Computed values

According to GGA-PBEsol, a single Ir adatom at a close-packed step of Ir(100) (remark: the same calculation in r2SCAN+rVV10 missed its lab check on barriers) has a terrace hopping barrier, upper terrace of 1.163 eV, an E_d for hopping along the lower side of the step edge of 1.114 eV, a step-descent barrier by hopping, from the upper step edge of 1.536 eV, an ESB for a descending hop (descent transition state relative to terrace transition state) of 0.328 eV, a downhill exchange barrier at the step, from the upper edge of 1.287 eV and a ΔE_ES for the exchange mechanism, E_TS(descent) − E_TS(terrace) of 0.079 eV.